First-principles data

According to LDA, the (001) surface plane of lead tin selenide (PbSnSe₂) (P4/nmm) (12.1-Å-thick slab) has an electron affinity of 3.76 eV.
According to r2SCAN, Mn substituting for Fe (site 2 of 2) in Fe2TlSnO6 (R3) (1 in 8) (remark: doubtful: the cells may differ in a second way, such as a distortion that only some of them made, so their differences needn't come from the stated change) has a density of states within about 0.4 eV of the Fermi level of 0.327 states/eV per atom, a spin polarisation near the Fermi level of -9.74 % and a net spin moment of the cell of 0.563 μB.
According to PBEsol, the (100) surface of TaNb3C2 (Pmn21) (6.1 Å film) has a calculated band gap of 0.00 eV.
At the r2SCAN level, a neutral H interstitial in Ag8Ga (I4/mmm) (27-atom cell) shows a largest shift of a host atom of 0.055 Å.
According to r2SCAN, strontium tantalum fluoride (SrTaF₇) (P2₁/m) has an energy of formation of -3.83 eV per atom.
At the HSE06 level, a (110) slab of ordered Cd₀.₅Zn₀.₅S (~10 Å thick ({21-30} of the parent hexagonal lattice), outermost S replaced by O) shows a calculated smallest direct gap of 3.050 eV.
At the HSE06 level, the Mg-Ga compound Mg₃Ga (Pm3̄m) (remark: doubtful: it includes the strain energy of another functional's geometry) shows an energy of formation of -0.07 eV per atom.
According to PBEsol+SOC, a (001) slab of Mo-Pt compound MoPt₂ (~12 Å thick, outermost Pt replaced by Au) has a density of states within about 0.2 eV of the Fermi level of 0.752 states/eV per atom.
According to r2SCAN, Pd4CuIn (C2/m) has a density of states within about 0.2 eV of the Fermi level of 0.382 states/eV per atom.
According to TM, the Ti-Ta-Ru compound Ti₄TaRu (C2/m) has a calculated band gap of 0.00 eV.
According to r2SCAN+D3(BJ), a neutral P vacancy (VP) (next to 1 Ag, 2 Hg and 1 P) in Ag₅Hg₄P₈Cl₅ (C2/m) (relative to the pure elements, supercell of 44 atoms) (remark: doubtful: it includes the strain energy of another functional's geometry) has a defect formation energy of 2.69 eV.
At the PBEsol level, HfPd2Cu (P4/mmm) shows an energy of formation of -0.57 eV per atom.
According to r2SCAN, a neutral Ge vacancy (VGe) (next to 4 Ge) in Ge₂C (P2₁) (calculated in a cell of 24 atoms) has a density of states within about 0.4 eV of the Fermi level of 0.201 states/eV per atom.
According to r2SCAN+SOC, S substituting for B (6-fold site) in Ru2B3 (P63/mmc) (1 in 24) has a density of states within about 0.4 eV of the Fermi level of 0.275 states/eV per atom.
At the r2SCAN+D3(BJ) level, a neutral Ti vacancy (VTi) (site 1 of 2) in zinc titanium oxide (Zn₂Ti₃O₈) (C2/m) (calculated in a cell of 26 atoms) shows a net spin moment of the cell of 4 μB and a largest spin moment on one atom of 0.597 μB.
According to HSE06, the V-Rh-Ga compound VRh₃Ga₂ (P4/mmm) (remark: doubtful: it includes the strain energy of another functional's geometry) has an energy of formation of -0.77 eV per atom.
At the PBEsol level, ordered LaSe₁.₅S₀.₅ (Imm2) (remark: doubtful) shows a hole mass (harmonic mean over directions) of 0.517 m_e.
At the PET-MAD-S 1.6 (machine-learned potential) level, a neutral Sc vacancy (next to 1 As, 3 Bi and 2 P) in Sc4PAsBi2 (P2/m) (32-atom cell, from the pure elements) shows a defect formation energy of 3.31 eV.
According to MVS, infinite-layer LaNiO₂ has a density of states within about 0.4 eV of the Fermi level of 0.195 states/eV per atom, a spin polarisation near the Fermi level of 7.45 % and a largest spin moment on one atom of 0.821 μB.
At the PBEsol level, the (001) surface plane of Sc-Ru-Sn compound Sc₆Ru₅Sn (Immm) (6.8-Å-thick slab) shows a surface energy of 2.24 J/m².
According to PBEsol, Hf replacing Sc (HfSc) in Sc-Rh-Pt compound ScRhPt₂ (P4/mmm) (1 out of 8) has a density of states within about 0.4 eV of the Fermi level of 0.758 states/eV per atom.
According to optB86b-vdW, barium tungsten oxide (Ba₃W₂O₉) (R3̄c) has a calculated widest gap near the Fermi level of 3.546 eV and a calculated gap between filled and empty levels of 3.546 eV.
According to r2SCAN, the (110) surface plane of Cr-Pt compound CrPt₅ (P4/mmm) (7.7-Å-thick slab) has a surface energy of 2.01 J/m².
At the r2SCAN level, Ta4VNi (Amm2) shows a density of 14.38 g/cm³, a mean distance to the nearest neighbour of 2.671 Å, a lattice constant a of 3.232 Å, a lattice constant b of 4.562 Å, a lattice constant c of 13.05 Å and a mean distance from V to its 8 nearest neighbours of 2.735 Å.